First-principles data

Ca$_{2}$H$_{3}$O$_{6}$P (P$\bar{6}$2m, #189), +1.2% uniaxial strain along [0001] by PBE0@PBE -> calculated smallest direct gap 4.213 eV
beryllium chloride (BeCl$_{2}$) (Ibam, #72), on the lattice of BeBr2 by PBE0@PBE -> calculated smallest direct gap 8.568 eV
α-Pb3V2O8 (C2) by GGA-PBE -> calculated smallest direct gap 2.791 eV
LuNi$_{3}$Sb$_{3}$Y$_{2}$ (P3m1, #156), +2% uniaxial strain along [11-20] by revPBE -> calculated smallest direct gap 0.928 eV